First-principles data

RhAu4 (space group I4/m, No. 87)
functional: r2SCAN
bulk resistivity times mean free path along the axis where the product is largest: 17.1 ×10⁻¹⁶ Ω m²

Nb5Si2As (space group I4/mcm, No. 140)
functional: r2SCAN
bulk resistivity times mean free path along the axis where the product is largest: 13.4 ×10⁻¹⁶ Ω m²

Sc3Bi2Sb (space group Immm)
functional: r2SCAN+rVV10
bulk resistivity times mean free path along the axis where the product is largest: 51.3 ×10⁻¹⁶ Ω m²

Sc4PtSnO (space group Cmcm, No. 63)
functional: r2SCAN
bulk resistivity times mean free path along the axis where the product is largest: 71.2 ×10⁻¹⁶ Ω m²

La3PS2 (space group Immm)
functional: r2SCAN+rVV10
bulk resistivity times mean free path along the axis where the product is largest: 17.7 ×10⁻¹⁶ Ω m²

ZnSb (space group Imm2, No. 44)
functional: r2SCAN+rVV10
bulk resistivity times mean free path along the axis where the product is largest: 89.2 ×10⁻¹⁶ Ω m²

Au2GeBi2 (space group P-1, No. 2)
functional: r2SCAN
bulk resistivity times mean free path along the axis where the product is largest: 23.9 ×10⁻¹⁶ Ω m²

Hf2PdSb3 (space group P-4m2)
functional: r2SCAN
bulk resistivity times mean free path along the axis where the product is largest: 58.5 ×10⁻¹⁶ Ω m²

Mg5Al (space group P-62m, No. 189)
functional: r2SCAN
bulk resistivity times mean free path along the axis where the product is largest: 9.98 ×10⁻¹⁶ Ω m²

Ba2Pd4InAs3 (space group P-4m2)
functional: r2SCAN
bulk resistivity times mean free path along the axis where the product is largest: 40.0 ×10⁻¹⁶ Ω m²

MgZr2Ge2 (space group P4/mbm, No. 127)
functional: r2SCAN
bulk resistivity times mean free path along the axis where the product is largest: 52.7 ×10⁻¹⁶ Ω m²

La2RuIn (space group Amm2, No. 38)
functional: r2SCAN
bulk resistivity times mean free path along the axis where the product is largest: 35.4 ×10⁻¹⁶ Ω m²